First-principles data

Crystal	System	Functional	Remark	Result
gas-phase reaction CoMe(CO)4 → Co(CO)4 + Me	-	a collision-limit estimate on ωB97M-V//PBE0-D3(BJ)	not checked against measurements; unsure, as CCSD(T) disagrees	upper bound on log10(k∞/s⁻¹) at 200 °C 1.3; upper bound on log10(k∞/s⁻¹) at 300 °C 4.3; upper bound on log10(k∞/s⁻¹) at 400 °C 6.5
gas-phase reaction Zr(SiH3)(NMe2)3 → Zr(NMe2)3 + SiH3	-	a collision-limit estimate on ωB97M-V//PBE0-D3(BJ)	not checked against measurements	upper bound on log10(k∞/s⁻¹) at 200 °C -13.1; upper bound on log10(k∞/s⁻¹) at 300 °C -7.6; upper bound on log10(k∞/s⁻¹) at 400 °C -3.8
gas-phase reaction GeH3(NCO) → GeH3 + NCO	-	a collision-limit estimate on PBE0-D3(BJ)	not checked against measurements	upper bound on log10(k∞/s⁻¹) at 200 °C -26.7; upper bound on log10(k∞/s⁻¹) at 300 °C -19.0; upper bound on log10(k∞/s⁻¹) at 400 °C -13.5
gas-phase reaction Ag(thd) → Ag + thd	thd: 2,2,6,6-tetramethyl-3,5-heptanedionato	a collision-limit estimate on r²SCAN-D4//PBE0-D3(BJ)	not checked against measurements	upper bound on log10(k∞/s⁻¹) at 200 °C -7.6; upper bound on log10(k∞/s⁻¹) at 300 °C -3.1; upper bound on log10(k∞/s⁻¹) at 400 °C 0.0
gas-phase reaction Ta(O)Me3 → Ta(O)Me2 + Me	-	a collision-limit estimate on ωB97M-V//PBE0-D3(BJ)	not checked against measurements	upper bound on log10(k∞/s⁻¹) at 200 °C -19.4; upper bound on log10(k∞/s⁻¹) at 300 °C -12.8; upper bound on log10(k∞/s⁻¹) at 400 °C -8.1
gas-phase reaction Hf(OMe)4(SMe2) → Hf(OMe)4 + Me2S	-	a collision-limit estimate on ωB97M(2)//PBE0-D3(BJ)	not checked against measurements	upper bound on log10(k∞/s⁻¹) at 200 °C 12.8
gas-phase reaction CoBr3 → CoBr2 + Br	-	a collision-limit estimate on PBE0-D3(BJ)	not checked against measurements	upper bound on log10(k∞/s⁻¹) at 200 °C 0.4; upper bound on log10(k∞/s⁻¹) at 300 °C 3.0; upper bound on log10(k∞/s⁻¹) at 400 °C 4.9
gas-phase reaction Hf(NMe2)3(Me-amd) → Hf(NMe2)2(Me-amd) + NMe2	Me-amd: N,N'-dimethylacetamidinato	a collision-limit estimate on ωB97M(2)//PBE0-D3(BJ)	not checked against measurements	upper bound on log10(k∞/s⁻¹) at 200 °C -23.3; upper bound on log10(k∞/s⁻¹) at 300 °C -15.7; upper bound on log10(k∞/s⁻¹) at 400 °C -10.4
gas-phase reaction AlCl2(NHiPr) → AlCl2 + NHiPr	-	a collision-limit estimate on ωB97M-V//PBE0-D3(BJ)	not checked against measurements	upper bound on log10(k∞/s⁻¹) at 200 °C -27.1; upper bound on log10(k∞/s⁻¹) at 300 °C -18.8; upper bound on log10(k∞/s⁻¹) at 400 °C -13.0
the gas-phase reaction TiF4(OMe2) → TiF4 + Me2O	-	a collision-limit estimate on PBE0-D3(BJ)	not checked against measurements	upper bound on log10(k∞/s⁻¹) at 200 °C 11.5; upper bound on log10(k∞/s⁻¹) at 300 °C 12.5
gas-phase reaction TaCl4(dmae) → TaCl4 + dmae	dmae: 2-dimethylaminoethoxo	a collision-limit estimate on ωB97M(2)//PBE0-D3(BJ)	not checked against measurements	upper bound on log10(k∞/s⁻¹) at 200 °C -32.5; upper bound on log10(k∞/s⁻¹) at 300 °C -23.1; upper bound on log10(k∞/s⁻¹) at 400 °C -16.6
gas-phase reaction MoFCl5 → MoCl5 + F	-	a collision-limit estimate on ωB97M(2)//PBE0-D3(BJ)	not checked against measurements	upper bound on log10(k∞/s⁻¹) at 200 °C -12.8; upper bound on log10(k∞/s⁻¹) at 300 °C -7.5; upper bound on log10(k∞/s⁻¹) at 400 °C -3.8
gas-phase reaction [BeBr2]2 → 2 BeBr2	-	a collision-limit estimate on ωB97M-V//PBE0-D3(BJ)	not checked against measurements	upper bound on log10(k∞/s⁻¹) at 200 °C 6.3; upper bound on log10(k∞/s⁻¹) at 300 °C 8.2; upper bound on log10(k∞/s⁻¹) at 400 °C 9.6
gas-phase reaction [SnF2]2 → 2 SnF2	-	a collision-limit estimate on ωB97M(2)//PBE0-D3(BJ)	not checked against measurements	upper bound on log10(k∞/s⁻¹) at 200 °C 1.1; upper bound on log10(k∞/s⁻¹) at 300 °C 4.1; upper bound on log10(k∞/s⁻¹) at 400 °C 6.1
gas-phase reaction SiH3Et → SiH3 + Et	-	a collision-limit estimate on ωB97M-V//PBE0-D3(BJ)	not checked against measurements	upper bound on log10(k∞/s⁻¹) at 200 °C -20.4; upper bound on log10(k∞/s⁻¹) at 300 °C -13.5; upper bound on log10(k∞/s⁻¹) at 400 °C -8.7
gas-phase reaction ZnH(OH) → ZnH + OH	-	a collision-limit estimate on r²SCAN-D4//PBE0-D3(BJ)	not checked against measurements	upper bound on log10(k∞/s⁻¹) at 200 °C -29.0; upper bound on log10(k∞/s⁻¹) at 300 °C -20.9; upper bound on log10(k∞/s⁻¹) at 400 °C -15.3
gas-phase reaction SiMe3(hfac) → SiMe3 + hfac	hfac: hexafluoroacetylacetonato	a collision-limit estimate on r²SCAN-D4//PBE0-D3(BJ)	not checked against measurements	upper bound on log10(k∞/s⁻¹) at 200 °C -26.4; upper bound on log10(k∞/s⁻¹) at 300 °C -18.2; upper bound on log10(k∞/s⁻¹) at 400 °C -12.5
gas-phase reaction MoO(OMe)4 → MoO(OMe)3 + OMe	-	a collision-limit estimate on CCSD(T)//PBE0-D3(BJ)	not checked against measurements	upper bound on log10(k∞/s⁻¹) at 200 °C -10.7; upper bound on log10(k∞/s⁻¹) at 300 °C -5.3; upper bound on log10(k∞/s⁻¹) at 400 °C -1.6
gas-phase reaction [Y(OiPr)3]2 → 2 Y(OiPr)3	-	a collision-limit estimate on ωB97M(2)//PBE0-D3(BJ)	not checked against measurements	upper bound on log10(k∞/s⁻¹) at 200 °C -8.4; upper bound on log10(k∞/s⁻¹) at 300 °C -2.8; upper bound on log10(k∞/s⁻¹) at 400 °C 1.1
gas-phase reaction ZnCl(NMe2) → ZnCl + NMe2	-	a collision-limit estimate on CCSD(T)//PBE0-D3(BJ)	not checked against measurements	upper bound on log10(k∞/s⁻¹) at 200 °C -14.3; upper bound on log10(k∞/s⁻¹) at 300 °C -8.6; upper bound on log10(k∞/s⁻¹) at 400 °C -4.5
gas-phase reaction TeH(SMe) → TeH + SMe	-	a collision-limit estimate on CCSD(T)//PBE0-D3(BJ)	not checked against measurements; spin-orbit coupling is treated only roughly	upper bound on log10(k∞/s⁻¹) at 200 °C -5.3; upper bound on log10(k∞/s⁻¹) at 300 °C -1.5; upper bound on log10(k∞/s⁻¹) at 400 °C 1.2
gas-phase reaction Bi(nPr)3 → Bi(nPr)2 + nPr	-	a collision-limit estimate on ωB97M-V//PBE0-D3(BJ)	not checked against measurements	upper bound on log10(k∞/s⁻¹) at 200 °C -1.5; upper bound on log10(k∞/s⁻¹) at 300 °C 2.4; upper bound on log10(k∞/s⁻¹) at 400 °C 5.1
gas-phase reaction Cu(hfac)(NCMe) → Cu(hfac) + MeCN	NCMe: acetonitrile, hfac: hexafluoroacetylacetonato	a collision-limit estimate on PBE0-D3(BJ)	not checked against measurements	upper bound on log10(k∞/s⁻¹) at 200 °C 1.0; upper bound on log10(k∞/s⁻¹) at 300 °C 3.7; upper bound on log10(k∞/s⁻¹) at 400 °C 5.6
gas-phase reaction WF3Cl3 → WF2Cl3 + F	-	a collision-limit estimate on CCSD(T)//PBE0-D3(BJ)	not checked against measurements	upper bound on log10(k∞/s⁻¹) at 200 °C -25.7; upper bound on log10(k∞/s⁻¹) at 300 °C -18.2; upper bound on log10(k∞/s⁻¹) at 400 °C -12.9
gas-phase reaction BiCl2(OEt) → BiCl2 + OEt	-	a collision-limit estimate on ωB97M(2)//PBE0-D3(BJ)	not checked against measurements	upper bound on log10(k∞/s⁻¹) at 200 °C -9.4; upper bound on log10(k∞/s⁻¹) at 300 °C -4.3; upper bound on log10(k∞/s⁻¹) at 400 °C -0.7
gas-phase reaction TiCl4(py) → TiCl4 + pyridine	py: pyridine	a collision-limit estimate on PBE0-D3(BJ)	not checked against measurements	upper bound on log10(k∞/s⁻¹) at 200 °C 11.0; upper bound on log10(k∞/s⁻¹) at 300 °C 12.3; upper bound on log10(k∞/s⁻¹) at 400 °C 13.1
gas-phase reaction Y(C5Me5)3 → Y(C5Me5)2 + C5Me5	-	a collision-limit estimate on ωB97M-V//PBE0-D3(BJ)	not checked against measurements	upper bound on log10(k∞/s⁻¹) at 200 °C -2.7; upper bound on log10(k∞/s⁻¹) at 300 °C 1.9; upper bound on log10(k∞/s⁻¹) at 400 °C 5.2
gas-phase reaction GaMe3(SMe2) → GaMe3 + Me2S	-	a collision-limit estimate on ωB97M(2)//PBE0-D3(BJ)	not checked against measurements; at the collision or kT/h limit	upper bound on log10(k∞/s⁻¹) at 400 °C 13.1
gas-phase reaction La(Me-amd)3 → La(Me-amd)2 + Me-amd	Me-amd: N,N'-dimethylacetamidinato	a collision-limit estimate on r²SCAN-D4//PBE0-D3(BJ)	not checked against measurements	upper bound on log10(k∞/s⁻¹) at 200 °C -27.4; upper bound on log10(k∞/s⁻¹) at 300 °C -19.3; upper bound on log10(k∞/s⁻¹) at 400 °C -13.6
gas-phase reaction Zn(acac)2(NH3) → Zn(acac)2 + NH3	acac: acetylacetonato	a collision-limit estimate on CCSD(T)//PBE0-D3(BJ)	not checked against measurements	upper bound on log10(k∞/s⁻¹) at 200 °C 11.8; upper bound on log10(k∞/s⁻¹) at 300 °C 12.5; upper bound on log10(k∞/s⁻¹) at 400 °C 13.0
the gas-phase reaction Ta(NMe2)2 → Ta(NMe2) + NMe2	-	a collision-limit estimate on CCSD(T)//PBE0-D3(BJ)	not checked against measurements; the program warned about an electronic state	upper bound on log10(k∞/s⁻¹) at 200 °C -25.6; upper bound on log10(k∞/s⁻¹) at 300 °C -17.7; upper bound on log10(k∞/s⁻¹) at 400 °C -12.2
gas-phase reaction Ga(nPr)3 → Ga(nPr)2 + nPr	-	a collision-limit estimate on r²SCAN-D4//PBE0-D3(BJ)	not checked against measurements	upper bound on log10(k∞/s⁻¹) at 200 °C -8.9; upper bound on log10(k∞/s⁻¹) at 300 °C -3.6; upper bound on log10(k∞/s⁻¹) at 400 °C 0.1